DFT results

Calculations on GaN doped with magnesium with VASP (PBE+U) yield a log₁₀ of the hole capture coefficient C_p of -4.39 cm³/s and a C_n,rad of 1.06 10⁻¹³ cm³/s.

With DFT-PBE, we obtain for intermetallic Y2Co (No. 140) a formation energy of -0.09 eV atom⁻¹.